DFT results

Task: estimate the DFT (r2SCAN) result for CoGe₂ (No. 12).
Answer: shortest distance between cobalt and a neighbouring atom 2.363 Å